Computed values

monoclinic ordered Ga0.2Al0.2In0.6Sb (space group Cm, monoclinic)
functional: DFT (PBEsol)
energy of mixing from GaAl4Sb5 and GaIn4Sb5 in the Imm2 structure: 1.874 meV/atom